Simulation summary

Crystal & Space group & Case & Method & Result \\
\hline
Ta2NbC3 & Immm & (001) surface, 9.5 Å film & PBE & mean distance to the nearest neighbour 2.173 Å; distance between the film's outermost nuclei 7.956 Å; shortest distance between two atoms 2.099 Å \\
In2Sn & C2/m & (010)-oriented surface, thickness t = 8.4 Å & PBEsol & mean distance to the nearest neighbour 3.197 Å; distance between the film's outermost nuclei 6.428 Å; shortest distance between two atoms 3.159 Å \\
BiSbSe2Te & R3m & isolated sheet, number of layers: 1 & r2SCAN+D3(BJ) & mean distance to the nearest neighbour 2.929 Å; height between the outermost atoms 7.029 Å; lattice constant a 4.158 Å \\
AlGa2B3N6 & Cm & (010)-oriented surface, thickness t = 8.6 Å & r2SCAN & mean distance to the nearest neighbour 1.564 Å; distance between the film's outermost nuclei 7.902 Å; shortest distance between two atoms 1.447 Å \\